{"compound": "triclinic Rb2PbHfSe4", "space_group": "P1", "method": "DFT-PBEsol", "remark": "doubtful", "harmonic average of the effective mass of holes over crystal directions [mₑ]": 0.797}
{"compound": "monoclinic Zr2Nb4Mo2Si3Ge", "space_group": "C2", "method": "DFT-r2SCAN", "density ρ [g/cm³]": 7.492, "average distance from each atom to its closest neighbor [Å]": 2.619, "a-axis length [Å]": 8.821, "b [Å]": 8.782, "c-axis length [Å]": 5.166, "β (conventional cell) [degrees]": 90.05}
{"compound": "GaAl4AsSb4", "space_group": "Imm2", "method": "DFT-r2SCAN", "maximum distance from Al to its first-shell neighbors [Å]": 2.681}
{"compound": "tetragonal ordered In0.5Al0.5Ni", "space_group": "P4/mmm", "method": "TM", "remark": "doubtful: it includes the strain energy of another functional's geometry", "formation energy [eV/atom]": -0.41}
{"compound": "tetragonal GdSBr", "space_group": "P4/nmm", "method": "DFT-PBEsol", "cell volume per atom [Å3/atom]": 22.9}
{"compound": "monoclinic KrF3", "space_group": "P21/c", "method": "PET-MAD-S 1.6+D3(BJ) (machine-learned potential)", "remark": "without LO-TO splitting", "highest optical phonon frequency at Γ [cm⁻¹]": 602}
{"compound": "W2Ir3Ni3", "space_group": "P-6m2", "method": "PBEsol+DMFT", "max. long-lived d moment (PM state) [μ_B]": 0.101, "maximum instantaneous local moment of a d shell [μ_B]": 1.044, "quasiparticle mass enhancement": 1.219}
{"compound": "Pb2HgO2Cl2", "space_group": "C2/m", "system": "+2.4% biaxial strain in the (010) plane", "method": "r²SCAN+rVV10", "photon energy at which the absorption coefficient reaches 10 μm⁻¹ [eV]": 3.512, "reflectance R at λ = 589 nm [%]": 16.65, "RI at 589 nm": 2.379, "imaginary refractive index (589 nm)": 0.000, "RI at 193 nm": 2.158, "imaginary refractive index (193 nm)": 1.276}
{"compound": "MnRu2As", "space_group": "P4/mmm", "system": "spins 120° spiral", "method": "rVV10", "density of electronic states g(E) within roughly 0.4 eV on either side of the Fermi level [states/eV per atom]": 0.810, "largest local magnetic moment (spin contribution) [μ_B]": 3.109}
{"compound": "tetragonal C5H12Te4", "space_group": "I-4", "method": "r²SCAN+rVV10", "remark": "doubtful", "c-axis length [Å]": 8.140}
{"compound": "tetragonal LuGaSn2", "space_group": "P4/nmm", "method": "DFT-PBEsol", "bulk modulus K [GPa]": 68}
{"compound": "monoclinic Ag2CdSiSeTe3", "space_group": "Cm", "system": "P1 configuration, 50% heteroatomic pairs", "method": "DFT-r2SCAN", "remark": "doubtful: the differences between the cells may be largely numerical noise or rounding", "configurational energy relative to the ordered Cm structure containing 50% unlike pairs [meV/atom]": 0.086}
{"compound": "tetragonal HfZrTi2Ni2Ru2", "space_group": "P-4m2", "method": "SevenNet-l3i5 (machine-learned potential)", "cell volume per atom [Å3/atom]": 15.8}
{"compound": "tetragonal CdSnSTe", "space_group": "P4/mmm", "system": "pressure: 2 GPa", "method": "revTPSS", "density of electronic states g(E) within roughly 0.2 eV on either side of the Fermi level [states/eV per atom]": 0.168, "Fermi-surface average of v_F [10⁵ m/s]": 7.624}
{"compound": "La2CoIn8", "space_group": "P4/mmm", "method": "DFT-r2SCAN", "cell volume per atom [Å3/atom]": 24.8}
{"compound": "tetragonal Ba2Au4InSi3", "space_group": "P-4m2", "method": "PET-OMat-S (machine-learned potential)", "lowest zone-center optical phonon frequency (negative if imaginary) [cm⁻¹]": 37.60}
{"compound": "trigonal Ti4PtSe10", "space_group": "P-3m1", "method": "HSE06+D3(BJ)", "remark": "doubtful: it includes the strain energy of another functional's geometry", "formation energy [eV/atom]": -1.09}
{"compound": "rhombohedral CdAl2SiO6", "space_group": "R3", "method": "MACE-MPA-0 (machine-learned potential)", "c44 [GPa]": 68.55, "ν_H": 0.300, "polycrystalline longitudinal elastic wave velocity v_l [km/s]": 7.881, "transverse elastic wave velocity in the polycrystal [km/s]": 4.213, "Debye temperature from elastic constants [K]": 657.1}
{"compound": "hexagonal YPd2Al", "space_group": "P63/mmc", "system": "under biaxial strain of +1% in the (0001) plane", "method": "DFT-HSE06", "cell volume per atom [Å3/atom]": 19.0}
{"compound": "Ti2Co2In", "space_group": "P4/mbm", "method": "TASK", "density of electronic states g(E) within roughly 0.2 eV on either side of the Fermi level [states/eV per atom]": 0.716}
{"compound": "monoclinic CdGeZn2O4", "space_group": "P2/m", "method": "DFT-PBEsol", "photon energy at which the absorption coefficient reaches 10 μm⁻¹ [eV]": 2.264, "reflectance R at λ = 589 nm [%]": 26.70, "RI at 589 nm": 3.080, "imaginary refractive index (589 nm)": 0.401, "RI at 193 nm": 1.892, "imaginary refractive index (193 nm)": 1.134}
{"compound": "tetragonal La3Ni2N3P2", "space_group": "I4/mmm", "method": "MS-PBEl", "density of electronic states g(E) within roughly 0.2 eV on either side of the Fermi level [states/eV per atom]": 0.309}
{"compound": "trigonal HfRuBr6", "space_group": "P-31m", "system": "in the HfRuI6 lattice", "method": "DFT-HSE06", "theoretical E_g^dir [eV]": 2.791}
{"compound": "monoclinic ordered GeSe0.25Te0.75", "space_group": "Pm", "system": "[100] axis strained uniaxially by -0.8%", "method": "evGW0@r²SCAN", "theoretical band-gap energy [eV]": 0.27}